Simulation summary

[TASK on r²SCAN geometries] Cd-substituted GaSb (F-43m, Ga-site dopant fraction 6.25%, dopant concentration 1.1×10²¹ cm⁻³), periodic array of neutral dopants, at the undoped r2SCAN+rVV10 lattice, no spin-orbit coupling (remark: not checked against measurements): number of free holes contributed by each dopant atom = 1
[r²SCAN] AlAs (F-43m) with Mg replacing 1.56% of the Al atoms (3.4×10²⁰ cm⁻³), periodic array of neutral dopants, at the undoped r2SCAN lattice, no spin-orbit coupling (remark: not checked against measurements): number of free holes contributed by each dopant atom = 1
[r²SCAN] CdTe (F-43m) with Cu on 3.12% of the Cd sites (4.5×10²⁰ cm⁻³), periodic array of neutral dopants, at the undoped r2SCAN+rVV10 lattice, no spin-orbit coupling (remark: not checked against measurements): number of free holes contributed by each dopant atom = 1
[LAK on r²SCAN geometries] P-4m2 phase of InAlP2 with beryllium substituted for 6.25% of its aluminum atoms (6.8×10²⁰ dopants per cm³), ordered alloy, periodic array of neutral dopants, at the undoped r2SCAN lattice, no spin-orbit coupling (remark: not checked against measurements): number of free holes contributed by each dopant atom = 1
[LAK on r²SCAN geometries] beryllium-doped germanium (Fd-3m) with a substitutional dopant concentration of 3.4×10²⁰ cm⁻³ (0.781 at.%), periodic array of neutral dopants, at the undoped r2SCAN lattice, no spin-orbit coupling, conduction band edge taken at L (remark: not checked against measurements): number of free holes contributed by each dopant atom = 2
[r²SCAN] diamond (Fd-3m) with 0.781% of the C atoms replaced by B (1.4×10²¹ cm⁻³), periodic array of neutral dopants, at the undoped r2SCAN lattice, no spin-orbit coupling (remark: not checked against measurements): number of free holes contributed by each dopant atom = 1
[TASK on r²SCAN geometries] ZnTe (F-43m) with N on 1.56% of the Te sites (2.8×10²⁰ cm⁻³), periodic array of neutral dopants, at the undoped r2SCAN+rVV10 lattice, no spin-orbit coupling (remark: not checked against measurements): number of free holes contributed by each dopant atom = 1
[LAK on r²SCAN+rVV10 geometries] R3m γ-InSe with 3.12% Cd_In (Cd concentration 5.3×10²⁰ cm⁻³), bulk layered crystal, periodic array of neutral dopants, site beside 3 Se and 1 In (in its layer's lower half, along z), at the undoped r2SCAN+rVV10 lattice, site symmetry 3m, no spin-orbit coupling (remark: not checked against measurements; another form is close in energy, and other methods may prefer it): number of free holes contributed by each dopant atom = 1
[r²SCAN] BP (F-43m) with Si on 6.25% of the P sites (2.7×10²¹ cm⁻³), periodic array of neutral dopants, at the undoped r2SCAN lattice, no spin-orbit coupling (remark: not checked against measurements): number of free holes contributed by each dopant atom = 1
[LAK on r²SCAN geometries] CdTe (F-43m) with N replacing 3.12% of the Te atoms (4.5×10²⁰ cm⁻³), periodic array of neutral dopants, at the undoped r2SCAN+rVV10 lattice, no spin-orbit coupling (remark: not checked against measurements): number of free holes contributed by each dopant atom = 1
[HSE06 on r²SCAN geometries] diamond (Fd-3m) with 3.12% of the C atoms replaced by B (5.5×10²¹ cm⁻³), periodic array of neutral dopants, at the undoped r2SCAN lattice, no spin-orbit coupling (remark: not checked against measurements): number of free holes contributed by each dopant atom = 1, theoretical forbidden energy gap of the dopant-free host = 5.296 eV
[r²SCAN] As-substituted ZnSe (F-43m, Se-site dopant fraction 6.25%, dopant concentration 1.4×10²¹ cm⁻³), periodic array of neutral dopants, at the undoped r2SCAN lattice, no spin-orbit coupling (remark: not checked against measurements): number of free holes contributed by each dopant atom = 1
[TASK on r²SCAN geometries] Si-substituted BAs (F-43m, As-site dopant fraction 3.12%, dopant concentration 1.1×10²¹ cm⁻³), periodic array of neutral dopants, at the undoped r2SCAN lattice, no spin-orbit coupling (remark: not checked against measurements): number of free holes contributed by each dopant atom = 1
[HSE06 on r²SCAN geometries] ZnSe (F-43m) with Na replacing 3.12% of the Zn atoms (6.9×10²⁰ cm⁻³), periodic array of neutral dopants, at the undoped r2SCAN lattice, no spin-orbit coupling (remark: not checked against measurements): number of free holes contributed by each dopant atom = 1, theoretical forbidden energy gap of the dopant-free host = 2.381 eV
[LAK on r²SCAN geometries] cubic BN (F-43m) with Mg on 6.25% of the B sites (5.3×10²¹ cm⁻³), periodic array of neutral dopants, at the undoped r2SCAN lattice, no spin-orbit coupling (remark: not checked against measurements): number of free holes contributed by each dopant atom = 1
[HSE06 on r²SCAN geometries] Be-substituted SiGe (F-43m, Ge-site dopant fraction 6.25%, dopant concentration 1.5×10²¹ cm⁻³), ordered alloy, periodic array of neutral dopants, at the undoped r2SCAN lattice, no spin-orbit coupling (remark: not checked against measurements): number of free holes contributed by each dopant atom = 2, theoretical forbidden energy gap of the dopant-free host = 1.091 eV